First-principles data

Within r²SCAN-D4/SMD//B3LYP-D4, Sn–N bond scission in SnF3-NHSn(OH)3 (oxidized Sn nitride surface cluster) by aqueous H2O2 with retention of the O–O bond (plus 3 explicit H2O, etchant conc. 1 M, route beginning with attachment of the incoming group to the metal) (remark: this method missed its lab check; the change with temperature is unreliable; the metal has fewer neighbors than in many solids, so may react far more easily than its film; the metal may hold too few waters; ωB97M-V's barriers on metals are below measured ones; forms with a further bridge, which can be much lower, were left out) is found to have a log10 of the Eyring rate per bond in s⁻¹ (80 °C, 1 mol/L of etchant) of 0.6.